DD-PBE0 on HSE06 geometries predicts that a Si_Hf-Sr_Hf pair in monoclinic hafnium oxide (charge -1, spin 1/2, about C1 symmetry, nucleus: Hf with 7 O at 1.99 to 2.27 Å, 2.16 Å from the atom with the most spin) (remark: this charge is never the stable one; the isotropic part lacks core polarization) has an isotropic ¹⁷⁷Hf hyperfine coupling a of -18.8 MHz and an axial ¹⁷⁷Hf hyperfine coupling b (A∥ = a + 2b) of -0.75 MHz.